## Li3As (lithium arsenide) (Immm, #71)
AFQMC results
cohesive energy E_c: 2.767 eV/atom

## SrO2 (strontium peroxide) (I4/mmm, #139)
AFQMC results
cohesive energy E_c: 4.480 eV/atom

## K2InCl3 (Immm)
AFQMC results
cohesive energy E_c: 3.213 eV/atom

## CaOS (Imm2, #44)
AFQMC results
cohesive energy E_c: 4.411 eV/atom